Computed values

r2SCAN predicts that a neutral aluminum monovacancy (site 7 of 7) in monoclinic Al7As2Sb5 (Cm) (42-atom host supercell) (remark: doubtful) has a net spin moment of the cell of 0.426 μB and a largest spin moment on one atom of 0.084 μB.
PBEsol predicts that a neutral aluminum monovacancy in orthorhombic manganese aluminum germanide (Pnma) (24-atom host supercell) has a net spin moment of the cell of 2.999 μB and a largest spin moment on one atom of 1.699 μB.
PBEsol gives a chlorine-for-phosphorus substitution (site 1 of 5) in monoclinic beryllium diphosphide (C2/c) (substitution level 1/48) (remark: doubtful: the moment doesn't fit the electron count, so bands are partly filled on this k-mesh) a net spin moment of the cell of 0.744 μB and a largest spin moment on one atom of 0.106 μB.
r2SCAN predicts that a neutral Zn vacancy (site 2 of 7) in MgZn7S7Se (P3m1) (48-atom cell) (remark: doubtful: the moment doesn't fit the electron count, so bands are partly filled on this k-mesh) has a net spin moment of the cell of 0.953 μB and a largest spin moment on one atom of 0.213 μB.
r2SCAN predicts that a gallium-for-zinc substitution in monoclinic ZnBF5 (C2/c) (substitution level 1/4) has a net spin moment of the cell of 1 μB and a largest spin moment on one atom of 0.292 μB.
mBEEF gives a cobalt-for-palladium substitution in orthorhombic PdCuGaO4 (Imma) (substitution level 1/4) a net spin moment of the cell of 1 μB and a largest spin moment on one atom of 0.337 μB.
r2SCAN gives a cobalt-for-iron substitution in monoclinic Rb3FeO3 (C2/m) (substitution level 1/6) a net spin moment of the cell of 1 μB and a largest spin moment on one atom of 3.712 μB.
PBEsol gives a neutral N vacancy in Mn2RuC6N6 (P-31m) (30-atom cell) (remark: doubtful: the cell isn't fully relaxed) a net spin moment of the cell of 3 μB and a largest spin moment on one atom of 4.188 μB.
HSE06 predicts that a cadmium-for-indium substitution (site 2 of 5) in monoclinic In5GaP3As3 (Pm) (substitution level 1/10) (remark: doubtful) has a net spin moment of the cell of 0.000 μB and a largest spin moment on one atom of 0.000 μB.
r²SCAN+rVV10 gives Ir substituting for Mg in orthorhombic MgSiN2 (Pna21) (1 in 8) a net spin moment of the cell of 1 μB and a largest spin moment on one atom of 0.483 μB.
PBEsol predicts that a bromine-for-oxygen substitution in 2H delafossite copper aluminum dioxide (substitution level 1/16) (remark: doubtful) has a net spin moment of the cell of 0.085 μB and a largest spin moment on one atom of 0.018 μB.
rVV10 gives a tantalum-for-hafnium substitution (site 3 of 4) in monoclinic Hf4SSe7 (Pm) (substitution level 1/8) (remark: doubtful: the moment doesn't fit the electron count, so bands are partly filled on this k-mesh) a net spin moment of the cell of 0.781 μB and a largest spin moment on one atom of 0.316 μB.
PBEsol gives a tantalum-for-copper substitution (site 1 of 2) in kesterite CZGeS (I-4) (substitution level 1/10) (remark: doubtful: the moment doesn't fit the electron count, so bands are partly filled on this k-mesh) a net spin moment of the cell of 0.607 μB and a largest spin moment on one atom of 0.255 μB.
mTASK gives V substituting for Ge in CaMnGe2O7 (C2) (1 in 6) a net spin moment of the cell of 10 μB and a largest spin moment on one atom of 3.923 μB.
EV93 predicts that a phosphorus-for-oxygen substitution in delafossite silver aluminium oxide (R-3m) (substitution level 1/26) has a net spin moment of the cell of 0.997 μB and a largest spin moment on one atom of 0.305 μB.
PBEsol gives a mercury-for-aluminum substitution in orthorhombic AgAlSSe (I212121) (substitution level 1/8) (remark: doubtful) a net spin moment of the cell of 0.368 μB and a largest spin moment on one atom of 0.062 μB.
r2SCAN gives a titanium-for-mercury substitution in wurtzite-stannite Cu2HgSiS4 (substitution level 1/4) a net spin moment of the cell of 1.997 μB and a largest spin moment on one atom of 1.505 μB.
TM predicts that a niobium-for-zirconium substitution in orthorhombic Cs2ZrSe3 (Cmcm) (substitution level 1/4) has a net spin moment of the cell of 1 μB and a largest spin moment on one atom of 0.635 μB.
r2SCAN gives Gd substituting for Ca in scheelite-type CaMoO4 (I41/a) (1 in 4) a net spin moment of the cell of 7.998 μB and a largest spin moment on one atom of 6.768 μB.
LDA predicts that an antimony-for-germanium substitution (site 1 of 2) in monoclinic Al2Ge2O7 (P21/m) (substitution level 1/8) has a net spin moment of the cell of 0.927 μB and a largest spin moment on one atom of 0.214 μB.
r2SCAN gives a bismuth-for-manganese substitution in kieserite-type H2MnSeO5 (substitution level 1/4) (remark: not the ground state) a net spin moment of the cell of 16 μB and a largest spin moment on one atom of 4.369 μB.
PBEsol gives a scandium-for-zirconium substitution in trigonal ZrSn2O6 (P-31m) (substitution level 1/6) a net spin moment of the cell of 0.982 μB and a largest spin moment on one atom of 0.060 μB.
PBEsol+U gives a molybdenum-for-tantalum substitution in M-yttrium orthotantalate (C2/c) (x_Mo = 25%) a net spin moment of the cell of 0.999 μB and a largest spin moment on one atom of 0.842 μB.
LDA gives neutral interstitial hafnium in tetragonal Hf3Fe2In (P4/mmm) (24-atom host supercell) (remark: doubtful) a net spin moment of the cell of 0.006 μB and a largest spin moment on one atom of 0.003 μB.
HSE03 gives an oxygen-for-nitrogen substitution in tetragonal FeCo2InN (P4/mmm) (substitution level 1/6) a net spin moment of the cell of 27.12 μB and a largest spin moment on one atom of 2.428 μB.
AM05 predicts that a hafnium-for-magnesium substitution in akimotoite (magnesium metasilicate) (R-3) (substitution level 1/14) has a net spin moment of the cell of 1.999 μB.
LDA gives a neutral indium monovacancy (site 1 of 2) in rhombohedral CaIn2SnO6 (R3) (30-atom host supercell) a net spin moment of the cell of 3 μB.
LDA predicts that a neutral cadmium monovacancy (site 5 of 5) in trigonal Cd5ZnS5Te (P3m1) (36-atom host supercell) (remark: doubtful) has a net spin moment of the cell of 0.000 μB.
PBEsol gives a neutral phosphorus monovacancy in monoclinic RbTaP2O8 (C2/m) (36-atom host supercell) a net spin moment of the cell of 1 μB and a largest spin moment on one atom of 0.606 μB.
OFR2 predicts that Pt substituting for Zn in chalcopyrite ZnSiP2 (I-42d) (25% Pt) (remark: doubtful) has a net spin moment of the cell of 0.001 μB.
PBEsol predicts that the neutral hydrogen interstitial in orthorhombic U2PdS4 (Fdd2) (28-atom host supercell) has a net spin moment of the cell of 15 μB and a largest spin moment on one atom of 1.746 μB.
r2SCAN predicts that a copper-for-palladium substitution (site 2 of 2) in monoclinic palladium(II) diphosphate (C2/c) (substitution level 1/8) has a net spin moment of the cell of 1 μB and a largest spin moment on one atom of 0.718 μB.